GFN1-xTB (tight binding) predicts that SnMo3S8 [P-6m2, hexagonal] (remark: doubtful: it relaxed to a cell whose proportions differ from the given one's by over 8%) has a volume of 17.5 Å³/atom.

LDA predicts that Hf2TiSe6 [P-3m1, trigonal] has a density of states within about 0.2 eV of the Fermi level of 0.152 states/eV per atom.